HSE predicts that Ga₂S₂Te [I4₁md, No. 109] has an atomic volume of 26.1 A^3/atom.

GGA-PBEsol gives Ca₂Pd₂Au₃ [C2/m, No. 12] a formation energy of -0.63 eV atom⁻¹.